First-principles data

crystal	case	functional	remark	energy of the final state relative to the neutral dangling bond alone and HF in the gas [eV]
In DB (neighbors: 2 As, 1 O) near the HfO2/InAs(001) interface (In-terminated InAs)	0.3 Å into the InAs from interface 1, the upper cation-terminated (001) face of InAs against HfO2, total charge 0, reaction: among the atoms of In• + HF, a step that breaks As-In and F-H and forms As-H	HSE06	one path at one site in one model; not checked against measurements	-0.28